{"compound": "BaO (100) (Fm-3m) covered by LiF (100) (Fm-3m)", "method": "r2SCAN+rVV10 with HSE06 band edges", "valence-band offset (LiF minus BaO) [eV]": -4.24, "conduction-band offset (LiF minus BaO) [eV]": 4.38}
{"compound": "La2O3 (110) (Ia-3) covered by YScO3 (100) (Pnma), coincidence cell 2", "method": "r2SCAN+rVV10 with HSE06 band edges", "valence-band offset (YScO3 minus La2O3) [eV]": -0.339, "conduction-band offset (YScO3 minus La2O3) [eV]": 1.05}
{"compound": "SrO2 (001) (I4/mmm) covered by AgCuS (010) (Cmcm)", "method": "r2SCAN+rVV10 with HSE06 band edges", "valence-band offset (AgCuS minus SrO2) [eV]": 0.374, "conduction-band offset (AgCuS minus SrO2) [eV]": -3.20}
{"compound": "I4/mmm Ba2SnO4(001) on P4mm BaTiO3(100)", "method": "r2SCAN+rVV10 with HSE06 band edges", "valence-band offset (Ba2SnO4 minus BaTiO3) [eV]": -0.379, "conduction-band offset (Ba2SnO4 minus BaTiO3) [eV]": 0.759}
{"compound": "R-3m RbSmS2(10-14) on P-4m2 CdZnTe2(112) [zincblende (110)]", "method": "r2SCAN+rVV10 with HSE06 band edges", "remark": "4f levels left out", "valence-band offset (RbSmS2 minus CdZnTe2) [eV]": -0.937, "conduction-band offset (RbSmS2 minus CdZnTe2) [eV]": 0.623}
{"compound": "P4/nmm TmOI(001) on I-4 Cu2ZnSnS4(001), fit 2", "method": "r2SCAN+rVV10 with HSE06 band edges", "remark": "4f levels left out", "valence-band offset (TmOI minus Cu2ZnSnS4) [eV]": -1.58, "conduction-band offset (TmOI minus Cu2ZnSnS4) [eV]": 1.10}
{"compound": "GdScO3 (001) (Pnma) covered by BAs (110) (F-43m)", "method": "r2SCAN+rVV10 with HSE06 band edges", "remark": "4f levels left out", "valence-band offset (BAs minus GdScO3) [eV]": 4.58, "conduction-band offset (BAs minus GdScO3) [eV]": 0.0502}
{"compound": "F-43m BN(110) on P4/nmm BiOF(001)", "method": "r2SCAN+rVV10 with HSE06 band edges", "valence-band offset (BN minus BiOF) [eV]": 1.48, "conduction-band offset (BN minus BiOF) [eV]": 3.07}
{"compound": "HfO2 (11-1) (P21/c) covered by KAs (001) (P212121)", "method": "r2SCAN+rVV10 with HSE06 band edges", "valence-band offset (KAs minus HfO2) [eV]": 4.57, "conduction-band offset (KAs minus HfO2) [eV]": 0.255}
{"compound": "PtS (101) (P42/mmc) covered by Sc2S3 (001) (Fddd)", "method": "r2SCAN+rVV10 with HSE06 band edges", "valence-band offset (Sc2S3 minus PtS) [eV]": -0.495, "conduction-band offset (Sc2S3 minus PtS) [eV]": -0.130}
{"compound": "BaO2 (001) (I4/mmm) covered by MoS2 (0001) (P63/mmc)", "method": "r2SCAN+rVV10 with HSE06 band edges", "valence-band offset (MoS2 minus BaO2) [eV]": 0.141, "conduction-band offset (MoS2 minus BaO2) [eV]": -2.27}
{"compound": "CuGaSe2 (103) (I-42d) covered by Cu2CdGeSe4 (103) (I-42m)", "method": "r2SCAN+rVV10 with HSE06 band edges", "valence-band offset (Cu2CdGeSe4 minus CuGaSe2) [eV]": 0.0488, "conduction-band offset (Cu2CdGeSe4 minus CuGaSe2) [eV]": -0.487}